Simulation summary

- monoclinic fergusonite LuNbO4, Nb-on-Lu antisite (Nb(Lu)): r2SCAN with HSE06 band edges E_ZPL (hole capture, initial charge +1) 3.24 eV, reorganization energy for hole capture by the q = +1 defect 0.82 eV, mean energy of the phonons coupled to hole capture by a centre of charge +1 74 meV, lower bound to the Huang-Rhys S factor for hole capture at a centre in charge state +1 11.1, classical barrier for nonradiative hole capture in charge state +1 1.78 eV, photoluminescence peak energy for radiative recombination of a valence-band hole with the defect in charge state +1 2.42 eV
- hexagonal Ga2S3, Ni substituting for Ga (Ni(Ga)), 6a site at (0.02, 0.36, 0.66): r2SCAN with HSE06 band edges zero-phonon line (ZPL) for electron capture at q = 0 2.07 eV, d_FC (electron capture, initial charge state 0) 0.46 eV, average phonon energy ⟨ħω⟩ for electron trapping at a defect of charge 0 30 meV, lower bound on the electron–phonon coupling strength (Huang–Rhys S) for electron capture at defect charge 0 15.3, configuration-coordinate crossing-point barrier for electron capture by the 0 charge state 1.41 eV, peak photon energy emitted if electron capture by the 0 charge state is radiative 1.61 eV